DFT results

According to r²SCAN, the (21-31) surface of ScCo3Si2 (P6/mmm) (non-spin-polarized) has a specific surface energy of 2.42 J/m2. At the r²SCAN level, the (110) surface of Ti2CrRh (P4/mmm) shows a specific surface energy of 2.25 J/m2.